DFT results

Q: What does HSE06 on r2SCAN geometries (VASP) give for C substituting for Ga at the (110) antiphase boundary in gallium phosphide (GaP) in F-43m (with an in-plane translation away from the ideal structure, q = +1) (remark: not checked against measurements; the reference site may not be converged)?
A: The segregation energy (on the site nearest the fault plane, negative if bound) is -0.839 eV.

Task: estimate the r2SCAN result for Rh substituting for Cu at the unstable stacking fault for 1/6[11-2] slip on (111) in copper (Cu) in Fm-3m (remark: not checked against measurements).
Answer: segregation energy (on the site nearest the fault plane, negative if bound) -0.003 eV, segregation energy (on the lowest site near the fault, negative if bound) -0.008 eV and change in the fault energy per 1% of sites (estimated for a dilute random solution) 0.0 mJ/m²

Q: What does PBEsol on r2SCAN geometries give for interstitial F atom at a coherent twin interface on the (111) plane of ruthenium (Ru) in Fm-3m (remark: not checked against measurements)?
A: The segregation energy (on the lowest site in the fault, negative if bound) is 0.007 eV and the segregation energy (on the lowest site near the fault, negative if bound) is -0.050 eV.

Q: What does PBEsol on r2SCAN geometries give for iron on a gallium site at a coherent twin boundary (CTB) on (111) in gallium antimonide (GaSb) in F-43m (rotational twin, charge state 0) (remark: not checked against measurements)?
A: The segregation energy (on the site nearest the fault plane, negative if bound) is -0.026 eV.